First-principles data

crystal	space group	system	theory	remark	result	experiment
zinc monosulfide (ZnS)	#194	-	r2SCAN	-	calculated lowest direct bandgap 2.378 eV	ZnS (zincblende, F-43m): band gap 3.54 eV (300 K, direct)
CdBeTiPb2	#129	-	r2SCAN+rVV10	doubtful	total magnetic moment per atom 0.24 μB/atom	-
SnSi4C5	R3m	-	LAK	-	effective mass of electrons 0.40 mₑ	-
In2GaAlN4	#82	(001) plane strained biaxially by -1.5%	GLLB-SC	-	calculated lowest direct bandgap 2.106 eV	-